DFT results

Q: What does HSEsol give for Ge2Te3 (C2/c)?
A: The total magnetic moment per atom is 0.00 Bohr magnetons per atom.

Q: What does DFT-r2SCAN give for Nb6Ni16Si7 G phase?
A: The ratio of the two largest principal plasma energies (smaller/larger) is 1, the fraction of incident solar radiation absorbed by a flat surface is 42 %, the visible light transmission (VLT) at 10 nm film thickness is 18.5 %, the negative of the ratio of the real to the imaginary part of the permittivity at 555 nm is 0.00, the reflectance R at λ = 555 nm is 56 % and the polarization-dependent reflectance difference (555 nm) is 0 points.

Task: estimate the r²SCAN+rVV10 result for Ti3SnO8 (Immm).
Answer: bulk modulus K 233 GPa

Q: What does DFT-HSE06 give for AgInSnSe4 (I-4)?
A: The HSE06 conduction-band complexity factor is 1, the HSE06 electron effective mass along the lightest direction is 0.16 m_0, the me* (HSE06, heaviest direction) is 0.24 m_0, the smallest HSE06 direct gap between the first and second conduction bands near the band edge is 1.66 eV, the assured Fermi surface complexity factor for electrons from HSE06 is 1 and the assured HSE06 electron DOS effective mass is 0.18 m_0.

Q: What does DFT-PBEsol give for CaNiP2O7 (P-1) (temperature: 300)?
A: The proportion of heat-carrying phonon scattering caused by 4-phonon interactions at 300 K (Peierls-Boltzmann equation, DFT-PBEsol) is 15.3 % and the Λ50 (PBEsol phonon BTE, 300 K) is 5.8 nm.

Task: estimate the Boltzmann equation in r²SCAN, with Hf's mass set to 91.2 result for Hf3SnO8 (P2) (temperature: 300, mass of: Hf, mass: 91.2).
Answer: orientation-averaged phonon thermal conductivity at 300 K from the Boltzmann transport equation using r²SCAN and a modified mass for one element 12.57 W/m-K, largest principal value of the r2SCAN BTE lattice thermal conductivity tensor at 300 K with the mass of one element artificially altered 13.99 W/m-K, smallest principal component of the lattice thermal conductivity tensor at 300 K from the Boltzmann transport equation with r²SCAN and a modified mass for one element 9.90 W/m-K, κ_lat anisotropy ratio (max/min) at 300 K from the r2SCAN phonon BTE with mass substitution on a single element 1.41, r2SCAN BTE isotope-pure κph at T = 300 K, averaged over directions, with one element assigned a different mass 12.66 W/m-K and average frequency-normalised phonon broadening at 300 K from Boltzmann transport in r2SCAN with a modified mass for one element 1.30 %

Q: What does DFT-r2SCAN give for SrTeO3 (strontium tellurite) (P21/c)?
A: The ΔEf is -2.11 eV per atom.

Task: estimate the DFT-r2SCAN result for V3W5 (R-3m).
Answer: bulk modulus K 272 GPa

Task: estimate the a model fitted to full electron-phonon transport (PBEsol, on bands fitted to HSE06's, with spin-orbit coupling) result for CdI2-type GeI2 (P-3m1).
Answer: maximum p-type power factor 6.2 μW/(cm K²)

Task: estimate the PBEsol, at 300 K with vibrations result for Mn6Ga2C (P4/mmm).
Answer: finite-temperature volume V at 300 K (DFT-PBEsol, vibrations included) 11.30 Å³/atom

Q: What does r²SCAN+rVV10 give for Ba2HgI6 (P21/c)?
A: The rigidity modulus is 8 GPa and the Young's modulus is 22 GPa.

Task: estimate the DFT-r2SCAN result for Zr4NiGe (I422).
Answer: total magnetic moment per atom 0.00 Bohr magnetons per atom